Task: estimate the HSE06 on r2SCAN+rVV10 geometries result for a free-standing (001) film of 6 cation layers cut from monoclinic (P21/c) HfO2 (with 1 HF taken up on each face per 26 Å² cell) (remark: not checked against measurements; sensitive to the arrangement of H).
Answer: absolute value of the vacuum-level discontinuity across the film 0.00 eV and change in ionization potential relative to the bare film (from the bulk VBM, averaged over both surfaces) 0.12 eV

Q: What does LDA on r2SCAN+rVV10 geometries give for a free-standing (101) slab of tetragonal (P42/nmc) ZrO2 with 5 cation layers (indexed on a 3.6 × 3.6 × 5.2 Å cell, with 3 NH3 taken up on each face per 45 Å² cell) (remark: not checked against measurements; it may have no barrier to the lower form; sensitive to the arrangement of H; only metastable)?
A: The absolute value of the vacuum-level discontinuity across the film is 0.00 eV.